Simulation summary

Crystal & Symmetry & System & Theory & Remark & Result & lab value \\
\hline
KSrVO4 & No. 62 & -1.5% biaxial strain in the (100) plane & PBE & - & harmonic mean of the directional hole effective masses 2.179 mₑ; E_strained − E_unstrained 2.994 meV/atom; mean biaxial stress (tension positive) -1.765 GPa & - \\
antifluorite Rb2Te & - & - & GW (G0W0 from PBE) & - & calculated smallest direct gap 3.567 eV & - \\
TaGe2 & No. 139 & at 9 GPa & PBE & - & density of states within about 0.2 eV of the Fermi energy 0.483 states/eV per atom & - \\
GaAl2 & No. 164 & +3% uniaxial strain along [0001], other dimensions held & PBE & - & mean distance to the closest neighbouring atom 2.892 Å; shortest Ga–neighbor distance in the first coordination shell 2.892 Å; first-shell Ga bond distance (max.) 2.969 Å & - \\
Nb2TiVO8 & No. 47 & +3% biaxial strain in the (001) plane & PBEsol & - & cell volume per atom 11.4 Å³/atom & - \\
WMoSe4 & - & sheet, +2.4% biaxial strain in its plane & LAK & - & conduction band minimum below the vacuum level 3.95 eV & - \\
Cu2ScGaO4 & No. 149 & - & PBE & - & formation energy from the elements -1.81 eV per atom & - \\
monoclinic Nb6C5 & C2/m & - & PBE & - & formation energy from the elements -0.69 eV per atom & - \\
wurtzite CdS & - & -2.4% biaxial strain in the (11-20) plane & PBEsol & doubtful & εs 9.4 & unstrained CdS (P63mc): static permittivity = 8.9 (300 K) \\
Bi2PbHfO6 & No. 25 & - & PBEsol & - & CBM effective mass 0.60 mₑ & - \\
Mg2Zn2SeTe3 & Pmm2 & +3.6% shear strain between [001] and [010] & PET-MAD-S 1.6 (machine-learned potential) & - & E_strained − E_unstrained 3.044 meV/atom; τ 0.896 GPa & - \\
Sr2HfSnO6 & No. 87 & - & r2SCAN & - & CBM effective mass 0.39 mₑ & - \\